DFT results

At the PET-MAD-S 1.6 (machine-learned potential) level, In3BP4 [#44] (-1.2% biaxial strain in the (001) plane) shows a strain-induced change in total energy of 1.419 meV/atom and a mean biaxial stress (tension positive) of -0.859 GPa.

According to r2SCAN, HgMg6Te7 [#119] has a volumetric mass density of 4.329 g/cm^3, an average nearest-neighbor distance of 2.800 Å, a cell length a of 4.587 Å, a lattice parameter c of 45.19 Å and an average of the 4 shortest interatomic distances from the Mg site of 2.798 Å.

According to SevenNet-l3i5+D3(BJ) (machine-learned potential), In5N2P2Sb [#160] (at 2 GPa) has a V/N of 21.8 Å3/atom.

At the r2SCAN level, TiRhCoGe [#160] (+0.8% biaxial strain in the (0001) plane) shows a magnetic moment of 0.00 μB per atom.

At the HSEsol level, WRh3 [#221] (remark: without LO-TO splitting) shows a highest Γ-point phonon frequency of 232 cm⁻¹.

According to r2SCAN, CrAs2 [Pa-3] has a magnetic moment of 0.98 μB per atom.

At the HSE06+D3(BJ) level, C14H14N4O6 [#2] (at 4.5 GPa) shows a conduction-band effective mass of 2.59 m_0.

At the r2SCAN level, Cd3ZnS2Te2 [#25] shows a formation energy from the elements of -0.65 eV per atom.